DFT results

brucite MgH2O2 in P-3m1, +1% uniaxial strain along [11-20] | PBE+D3(BJ) (remark: doubtful) | shortest distance from O to its first shell of neighbours: 0.965 Å | longest distance from O to its first shell of neighbours: 0.965 Å